First-principles data

formula, space group, case, method, remark, result
sinoite (disilicon dinitride oxide), -, "F_O-F_O pair, lowest formation energy configuration for each q", r²SCAN, not checked against measurements, "lowest principal elastic dipole moment at charge 0 (positive sign: defect expands the lattice) -14.4 eV; intermediate principal elastic dipole component, charge 0 (sign convention: positive = expansive) -0.8 eV; elastic dipole tensor, max. principal value (q = 0, > 0 for expansion) 1.7 eV"
"gallium zinc oxide (amorphous, 1 Ga per 1 Zn)", -, "O atom (neighbours Ga at 1.85 Å (which has 4 O), Ga at 1.87 Å (4 O), Zn at 2.00 Å (3 O), Zn at 2.43 Å (4 O); 3.48 Å from the defect) at an O vacancy (charge 0; the missing O was bonded to 2 Ga and 1 Zn; nearest metals Ga at 1.4 Å, Zn at 1.8 Å, Ga at 2.1 Å, Ga at 3.3 Å and Zn at 3.3 Å), broadening = 1 eV, energy calibrated to expt. ZnO peak", LAK with a full core hole on r2SCAN geometries, not checked against measurements; a learned potential made the glass, σ_abs at the only O K-edge peak 1.17 Mb
glassy In₂O₃, -, "O atom (bonded to 4 In at 2.14 to 2.20 Å), quenched sample no. 7, free of defects", HSE06 on r2SCAN geometries, such values missed their lab check; a learned potential made the glass, nuclear quadrupole coupling constant C_Q of ¹⁷O 2.66 MHz
Ca-Cu-Cd compound CaCu₉Cd₂, "P4/mbm, #127", DFT-r2SCAN optimised crystal structure, r2SCAN with spin–orbit coupling + Boltzmann transport with a constant mean free path, the same calculation in r2SCAN missed its lab check, apparent Hall density at T = 295 K based on the magnitude of the average R_H 5.74 ×10²² cm⁻³; Hall mobility at 295 K divided by the mean free path in nm 0.961 cm²/(V s)
2H-MoTe2, P63/mmc, Pt on Mo's site, DD-RSH-CAM, -, most positive stable charge state 1 e
one lead atom on an unsupported InSe monolayer with one selenium vacancy on the upper side, -, at its adsorption site for approach from above, r2SCAN+rVV10, -, Bader charge of Pb 0.16 e; m_Hirshfeld(Pb) 0.82 μ_B; total magnetisation 2 μ_B; closest Pb–In distance 3.08 Å
polar orthorhombic hafnium oxide, "Pca2₁, #29", "N_O-Al_Hf pair, charge +1, spin 1/2, on the O site with 3 Hf at a mean 2.10 Å, about C1 symmetry, nucleus: Al with 4 O at 1.81 to 2.02 Å and 1 N at 1.93 Å, part of the defect, 1.93 Å from the atom with the most spin", PBEsol on HSE06 geometries, the electron may be partly the host's own, ²⁷Al C_Q -10.2 MHz; Voronoi spin population of the atom -0.003 electrons
"Mo(110), with half a layer of O in threefold hollows (2×1)", -, "band of the symmetric Mo-S stretch of SH bonded to three Mo (one mode per cell) at the reacting site after the step H2S → SH* + H* (H2S dissociates at a bond to H), 1.1 nm² cell", rev-vdW-DF2, not checked against measurements; the product may have lower forms, absolute IR intensity A per cell (E-field perpendicular to the surface) 1.1 km/mol